PBEsol run on Rb4ZnP2 in R-3m finished: E_form = -0.36 eV atom⁻¹
MS2 run on TiNb2Fe2Pd in I4mm, #107 (remark: doubtful: it includes the strain energy of another functional's geometry) finished: E_form = -0.26 eV atom⁻¹
r2SCAN+D3(BJ)-ATM run on YAgSSe in Cmm2, #35 finished: E_form = -1.54 eV atom⁻¹
MS0 run on CoIrSi4 in R-3m, #166 finished: E_form = -0.28 eV atom⁻¹